DFT results

crystal  symmetry  system  experiment  method  remark  formation energy E_f [eV]
Li₄Mg₂SiSn  Cmm2  neutral Li vacancy (site 1 of 5), relative to the pure elements, supercell of 32 atoms  -  LAK  doubtful: it includes the strain energy of another functional's geometry  0.17
Pt₂Al₃  P3̄m1  neutral Pt vacancy, Al-rich case, periodic cell with 30 atoms  -  r2SCAN  -  0.66
CaNiZnP₂  I4̄m2  neutral H interstitial defect, relative to the pure elements, supercell of 25 atoms  -  PBEsol  -  0.64
kyanite (Al₂SiO₅)  -  neutral Si vacancy (site 1 of 2), relative to the pure elements, supercell of 32 atoms  -  PET-OMat-S (machine-learned potential)  -  14.39
SnGe₂SiO₈  Pmmm  neutral Ge vacancy (site 2 of 2), relative to the pure elements, supercell of 36 atoms  -  MACE-MPA-0 (machine-learned potential)  -  10.43
In₃Ga₂P₃Sb₂  Cm  neutral In antisite on the Ga site (site 1 of 2), relative to the pure elements, supercell of 30 atoms  -  PBE  -  -0.01
GaAl3P2Sb2  P-4m2  neutral Ga vacancy, 32-atom cell, from the pure elements  -  PBE  -  1.60
NbS₂  -  neutral Nb vacancy in a sheet, S-rich case, periodic cell with 36 atoms  -  PET-OMat-S (machine-learned potential)  -  2.44
W₄SeTe₇  Cm  neutral Se antisite on the Te site (site 3 of 7), relative to the pure elements, supercell of 24 atoms  -  PBE  doubtful: it includes the strain energy of another functional's geometry  -0.71
GaAlN₂  P3m1  neutral Ga vacancy (site 2 of 2), relative to the pure elements, supercell of 32 atoms  -  SCAN  doubtful: it includes the strain energy of another functional's geometry  7.09
SnTe  R3̄m  neutral Te antisite on the Sn site, biaxially strained by +0.75% in the (0001) plane, supercell of 32 atoms, tellurium-rich  -  LDA  -  0.57
Hf₂CN  R3̄m  neutral N vacancy, relative to the pure elements, supercell of 28 atoms  -  PBE  doubtful: it includes the strain energy of another functional's geometry  3.42
LaNi₂B₂C  I4/mmm  neutral Ni antisite on the B site, relative to the pure elements, supercell of 30 atoms  -  PET-OMat-S (machine-learned potential)  -  1.77
Na₃AgIn₂  Fd3̄m  neutral Na vacancy, relative to the pure elements, supercell of 24 atoms  -  PET-OMat-S (machine-learned potential)  -  0.57
GeSi₁₅  P3m1  neutral interstitial Si, Ge-rich case, periodic cell with 48 atoms  -  PBE  doubtful: it includes the strain energy of another functional's geometry  3.86
Ru₅CuAl₆  Cmmm  neutral Ru vacancy (site 1 of 3), relative to the pure elements, supercell of 24 atoms  -  PBEsol  -  1.74
InAl₃N₄  Cm  neutral Al vacancy (site 1 of 3), relative to the pure elements, supercell of 32 atoms  -  PBEsol  -  8.96
Ga₄P₂AsSb  I4̄  neutral Sb antisite on the P site (site 2 of 2), relative to the pure elements, supercell of 32 atoms  -  PBEsol  -  0.78
InGa4AlN6  Cm  neutral Ga vacancy (site 4 of 4), 36-atom cell, from the pure elements  -  LDA  -  7.86
BeZn2S3  P3m1  neutral Be interstitial, 24-atom cell, from the pure elements  -  LDA  -  3.43
diamond cubic Si  Fd3̄m  neutral monovacancy, relative to the pure elements, supercell of 32 atoms  Si (Fd-3m): vacancy formation energy = 3.6 eV (error 0.5 eV)  SevenNet-l3i5 (machine-learned potential)  -  2.21
Mg2Cd3Te5  Cm  neutral Te vacancy (site 2 of 5), 30-atom cell, from the pure elements  -  PBE  -  3.15
TiS₂  P3̄m1  neutral S vacancy, S-rich case, periodic cell with 27 atoms  -  PET-OMAD-S (machine-learned potential)  doubtful: it includes the strain energy of another functional's geometry  1.82
Ge3Si5  P3m1  neutral Ge vacancy (site 2 of 3), 32-atom cell, Si-rich  -  MACE-MPA-0 (machine-learned potential)  -  2.82